Calculated properties

Q: What does DFT-PBEsol give for Co2PtNi3 (space group Amm2)?
A: The density of electronic states g(E) within roughly 0.2 eV on either side of the Fermi level is 1.170 states/eV per atom, the near-EF spin polarization is -72.29 % and the largest atomic spin magnetic moment is 1.838 μ_B.